Computed values

HSE predicts that hafnium at the yttrium position (Hf_Y) in Lu2Y2La2O9 (P-3m1) (1/6 substitution) has a substitution energy of 1.74 eV. r²SCAN gives manganese at the vanadium position (Mn_V) (site 3 of 3) in pentavanadium octasulfide (C2/m) (1/10 substitution) a substitution energy of 0.09 eV. r²SCAN gives Si substituting for Al in Mo3Al2C (P4132) (1 in 8) a substitution energy of 0.15 eV. vdW-DF2 gives cobalt at the nickel position (Co_Ni) (next to 4 Fe and 8 Ni) in Ni5Pt4Fe4 (P-1) (1/10 substitution) (remark: doubtful: it includes the strain energy of another functional's geometry) a substitution energy of 0.04 eV. BLYP predicts that nickel at the silver position (Ni_Ag) in Ag3NaS2 (Fd-3m) (1/12 substitution) (remark: doubtful: it includes the strain energy of another functional's geometry) has a substitution energy of 0.53 eV. PET-OMat-S (machine-learned potential) gives silver at the tin position (Ag_Sn) in SnTi2 (P63/mmc) (1/12 substitution) a substitution energy of 1.32 eV. r²SCAN gives phosphorus at the oxygen position (P_O) (site 5 of 8) in Zn6CdMgO8 (Pm) (1/16 substitution) a substitution energy of 4.82 eV. r²SCAN gives Hg substituting for Zn (site 2 of 5) in CaYZn10 (Pmmm) (1 in 20) a substitution energy of 0.25 eV. MS-PBEl gives gallium at the lead position (Ga_Pb) in β-lead dioxide (P42/mnm) (1/8 substitution) a substitution energy of -0.42 eV. vdW-DF-C09 gives niobium at the scandium position (Nb_Sc) in wolframite-type scandium tantalate (1/4 substitution) (remark: doubtful: it includes the strain energy of another functional's geometry) a substitution energy of 4.76 eV. MACE-MPA-0 (machine-learned potential) predicts that germanium at the gallium position (Ge_Ga) (next to 2 As and 2 P) in Al4Ga3PAs6 (Cm) (1/6 substitution) has a substitution energy of 1.04 eV. PET-OMat-S (machine-learned potential) gives Sb substituting for Si in NbNi9Si2 (P4/mmm) (1 in 8) a substitution energy of 1.47 eV.